Calculations on Ru(CH2CHCHCH)(CO)3 adsorbed on Ru(0001) with r²SCAN+rVV10//rev-vdW-DF2 (remark: the same calculation in rev-vdW-DF2 missed its lab check) yield a ΔE_form (ref. Ru(s), CH4(g), H2O(g), H2(g)) of 7.02 eV.
With r²SCAN+rVV10//rev-vdW-DF2, we obtain for the adsorption system MoO(N(CH3)2) on molybdenum (321) (remark: the same calculation in rev-vdW-DF2 missed its lab check) a formation energy w.r.t. Mo(s) + CH4(g) + NH3(g) + H2O(g) + H2(g) of -0.94 eV.
Calculations on Ti(N(CH3)2)(NH) adsorbed on the N/Ti-terminated TiN(100) surface with optB88-vdW//rev-vdW-DF2 (remark: the same calculation in rev-vdW-DF2 missed its lab check) yield a ΔE_form (ref. Ti(s), CH4(g), NH3(g), H2(g)) of 0.07 eV.
With r²SCAN+rVV10//rev-vdW-DF2, we obtain for CHOH adsorbed on Co/Si-terminated CoSi(100) (remark: the same calculation in rev-vdW-DF2 missed its lab check; the slab's lower magnetic state isn't used) an energy of formation from CH4(g), H2O(g) and H2(g) of 1.45 eV.
With HSE06 (relaxed in HSE06), we obtain for interstitial oxygen in amorphous indium gallium zinc oxide (In:Ga:Zn = 5:1:3) (peroxide configuration when the defect charge is 0, one O coordinated by Zn (2.03 Å) and two In (2.18, 2.65 Å), the other by two In (2.10, 2.16 Å), Fermi energy at the conduction band edge, relative to ½O2) (remark: a learned potential made the glass; not checked against measurements, and a related check on crystals missed; one site in one model) an E_form, charge state 0 of 1.13 eV, an E_form, charge state -1 of 0.66 eV and an E_form, charge state -2 of -0.23 eV.
With HSE06, we obtain for H interstitial near the amorphous Al2O3/amorphous InGaZn4O7 interface (1.2 Å from interface 1 in a-InGaZn4O7, bonded to 1 O for q = +1 and to 1 In for q = -1, E_F at the VBM of a-InGaZn4O7, relative to H2 molecules) (remark: one site in one model; its depth differs with its charge; not checked against measurements) an E_form(q = +1) of -2.66 eV.
With optB88-vdW//rev-vdW-DF2, we obtain for cyclo[CCH2CH2CHCHCH2CH2CH] adsorbed on Ir(111) (remark: the same calculation in rev-vdW-DF2 missed its lab check) a formation energy relative to CH4(g) and H2(g) of 6.29 eV.
Calculations on Al(CH3CH(CH2)CH3)(acac) adsorbed on Al/Sc-terminated Al3Sc(111) (acac: acetylacetonate) with optB88-vdW//rev-vdW-DF2 (remark: the same calculation in rev-vdW-DF2 missed its lab check) yield a ΔE_form (ref. Al(s), CH4(g), H2O(g), H2(g)) of 4.13 eV.
Calculations on atomic Rh adsorbed on Rh(111) precovered with 7.9 CO per nm² (periodic surface cell of 1.01 square nanometres) with optB88-vdW//rev-vdW-DF2 (remark: the same calculation in rev-vdW-DF2 missed its lab check on clean surfaces) yield an E_f vs. bulk Rh of 1.42 eV and a ΔE_ads relative to the clean surface (positive = weaker adsorption) of -0.05 eV.
With r2SCAN, we obtain for interstitial carbon near the 4H-SiC(11-20)/SiO2 interface (4.7 Å into the amorphous SiO2 from interface 1, bonded to 2 O + 1 Si at charge +2, bonded to 1 O + 2 Si at charge -2, Fermi level at the VBM of 4H-SiC, against graphite) (remark: one site in one model; includes a wider rearrangement of the stack; not converged with the cell's size; not checked against measurements) an E_form(q = +2) of 2.61 eV.
With r2SCAN, we obtain for an O vacancy near the interface in HfO2/SiO2/Si(110) (1.5 Å into the amorphous HfO2 from interface 2, the first interface of SiO2 with HfO2, at a site bonded to 3 Hf, Fermi level at the VBM of Si, against O2 molecules) (remark: one site in one model; not checked against measurements) an E_form(q = +1) of 5.59 eV and an E_form(q = 0) of 6.15 eV.
Calculations on one added water molecule (whole or as two hydroxyls) in amorphous InGaZnO4 (at a site beside a void where it rests at charge 0 as two hydroxyls, with O bonded to Ga at 1.83 Å, Zn at 1.92 Å, and O bonded to Ga at 1.91 Å, In at 2.11 Å, Fermi level at the conduction band minimum, against water vapour) with HISS (remark: a learned potential made the glass; not checked against measurements, and a related check on crystals missed; without dispersion; one site in one model; includes a lasting rearrangement of the glass) yield an E_form, charge state 0 of -1.70 eV.